We ran DFT (LDA) on W2SeTe3 (P3m1) and found that its calculated electronic band gap is 0.71 eV.

We ran PBE0@PBE on HfGeO4 (P-42_1m) (+1.2% biaxial strain in the (001) plane) and found that its calculated electronic band gap is 4.97 eV.

We ran DFT-HSE06 on TlAl2CP (P4mm) and found that its calculated electronic band gap is 0.62 eV.

We ran DFT-HSE06 on a freestanding sheet of ordered WSe1.5Te0.5 and found that its calculated electronic band gap is 1.85 eV.

We ran DFT-PBE on V3PdCu3Mg (P4mm) (on the lattice of V3PdCu3Zn) and found that its calculated electronic band gap is 0.00 eV.

When CaSbBr (Fdd2) is calculated with DFT-PBEsol, the calculated electronic band gap is 0.00 eV.

We ran revPBE on Hf4S7Se (P3m1) and found that its calculated electronic band gap is 0.79 eV.

We ran DFT-r2SCAN on ZrTi3NbN5 (I4mm) (+2.4% biaxial strain in the (001) plane) and found that its calculated electronic band gap is 0.00 eV.